Simulation summary

Formula, Space group, System, Theory, Result
Mn3Cr3Te8, "R-3m, rhombohedral", "Se(Te) (next to 3 Cr and 1 Mn), substituted fraction x = 1/16", PBEsol+DMFT, largest long-lived d-shell local moment in the paramagnetic state 4.215 Bohr magnetons; largest unscreened (instantaneous) d-shell local moment 4.277 Bohr magnetons
Ir3MoHf4, "Fmmm, orthorhombic", -, PBEsol+DMFT, largest long-lived d-shell local moment in the paramagnetic state 0.026 Bohr magnetons; largest unscreened (instantaneous) d-shell local moment 1.625 Bohr magnetons; mass enhancement factor 1.009
FeCaO3, "Pnma, orthorhombic", -, PBEsol+DMFT, largest long-lived d-shell local moment in the paramagnetic state 3.686 Bohr magnetons; largest unscreened (instantaneous) d-shell local moment 3.858 Bohr magnetons
Mn2MgF6, "R-3, rhombohedral", -, PBEsol+DMFT, largest long-lived d-shell local moment in the paramagnetic state 4.924 Bohr magnetons; largest unscreened (instantaneous) d-shell local moment 4.931 Bohr magnetons
Heusler FeCo2Ge, Fm-3m, "Pb substituting for Ge, 12.5% Pb", PBEsol+DMFT, largest long-lived d-shell local moment in the paramagnetic state 2.580 Bohr magnetons; largest unscreened (instantaneous) d-shell local moment 2.763 Bohr magnetons
Zr3AlC2 MAX phase, P63/mmc, "Cr substituting for Al, 1 in 6", PBEsol+DMFT, largest long-lived d-shell local moment in the paramagnetic state 4.331 Bohr magnetons; largest unscreened (instantaneous) d-shell local moment 4.426 Bohr magnetons
Mo2Pd3, I4/mmm, "(001) surface, 9.9 Å film", PBEsol+DMFT, largest long-lived d-shell local moment in the paramagnetic state 0.209 Bohr magnetons; largest unscreened (instantaneous) d-shell local moment 1.804 Bohr magnetons; mass enhancement factor 1.168
L10 NiPt, P4/mmm, -, PBEsol+DMFT, largest long-lived d-shell local moment in the paramagnetic state 0.326 Bohr magnetons; largest unscreened (instantaneous) d-shell local moment 1.065 Bohr magnetons
ZrTiV4N2, Imma, -, PBEsol+DMFT, largest long-lived d-shell local moment in the paramagnetic state 0.406 Bohr magnetons; largest unscreened (instantaneous) d-shell local moment 1.930 Bohr magnetons; mass enhancement factor 1.363
ε-TiO, -, -, PBEsol+DMFT, largest long-lived d-shell local moment in the paramagnetic state 0.046 Bohr magnetons; largest unscreened (instantaneous) d-shell local moment 1.476 Bohr magnetons
Mo3WC4 (100) surface, "Pmn2_1, orthorhombic", film thickness 4.3 Å, PBEsol+DMFT, largest long-lived d-shell local moment in the paramagnetic state 0.138 Bohr magnetons; largest unscreened (instantaneous) d-shell local moment 1.754 Bohr magnetons; mass enhancement factor 1.079
Ir3Cr, "P6_3/mmc, hexagonal", "neutral V(Cr), 24-atom simulation cell", PBEsol+DMFT, largest long-lived d-shell local moment in the paramagnetic state 0.360 Bohr magnetons; largest unscreened (instantaneous) d-shell local moment 2.072 Bohr magnetons
AlCo8, "I4/mmm, tetragonal", -, PBEsol+DMFT, largest long-lived d-shell local moment in the paramagnetic state 0.778 Bohr magnetons; largest unscreened (instantaneous) d-shell local moment 1.599 Bohr magnetons; mass enhancement factor 2.241
TiCr2O4, "Fddd, orthorhombic", -, PBEsol+DMFT, largest long-lived d-shell local moment in the paramagnetic state 3.851 Bohr magnetons; largest unscreened (instantaneous) d-shell local moment 3.917 Bohr magnetons
V2Sn3S10, C2/m, "sheet, 2 layers", PBEsol+DMFT, largest long-lived d-shell local moment in the paramagnetic state 0.833 Bohr magnetons; largest unscreened (instantaneous) d-shell local moment 1.898 Bohr magnetons; mass enhancement factor 1.667
Co5Fe4, "I4/mmm, tetragonal", "Al(Fe), substituted fraction x = 1/12", PBEsol+DMFT, largest long-lived d-shell local moment in the paramagnetic state 2.310 Bohr magnetons; largest unscreened (instantaneous) d-shell local moment 2.621 Bohr magnetons
AgPd2W, "P4/mmm, tetragonal", "Au(Ag), 25% Au doping", PBEsol+DMFT, largest long-lived d-shell local moment in the paramagnetic state 0.023 Bohr magnetons; largest unscreened (instantaneous) d-shell local moment 0.764 Bohr magnetons
NiPt5 (010) surface, "Cmmm, orthorhombic", film thickness 17.4 Å, PBEsol+DMFT, largest long-lived d-shell local moment in the paramagnetic state 0.512 Bohr magnetons; largest unscreened (instantaneous) d-shell local moment 1.065 Bohr magnetons; mass enhancement factor 1.392
MoWSe2Te2, "P-3m1, trigonal", "Br(Te) (site 2 of 2), substituted fraction x = 1/16", PBEsol+DMFT, largest long-lived d-shell local moment in the paramagnetic state 0.108 Bohr magnetons; largest unscreened (instantaneous) d-shell local moment 1.778 Bohr magnetons
Au3NiAs8, "R-3, rhombohedral", "neutral V(Au), 24-atom simulation cell", PBEsol+DMFT, largest long-lived d-shell local moment in the paramagnetic state 0.092 Bohr magnetons; largest unscreened (instantaneous) d-shell local moment 1.034 Bohr magnetons
Co2CaSiP (100) surface, "I4mm, tetragonal", film thickness 3.8 Å, PBEsol+DMFT, largest long-lived d-shell local moment in the paramagnetic state 0.324 Bohr magnetons; largest unscreened (instantaneous) d-shell local moment 1.381 Bohr magnetons; mass enhancement factor 1.495
Al2NiCo, "P4/mmm, tetragonal", -, PBEsol+DMFT, largest long-lived d-shell local moment in the paramagnetic state 0.275 Bohr magnetons; largest unscreened (instantaneous) d-shell local moment 1.327 Bohr magnetons; mass enhancement factor 1.428
Ir5CrV4, "P4/mmm, tetragonal", -, PBEsol+DMFT, largest long-lived d-shell local moment in the paramagnetic state 0.639 Bohr magnetons; largest unscreened (instantaneous) d-shell local moment 2.161 Bohr magnetons; mass enhancement factor 1.308
ZnRuMn2N, "P4/mmm, tetragonal", "neutral V(Ru), 40-atom simulation cell", PBEsol+DMFT, largest long-lived d-shell local moment in the paramagnetic state 3.080 Bohr magnetons; largest unscreened (instantaneous) d-shell local moment 3.353 Bohr magnetons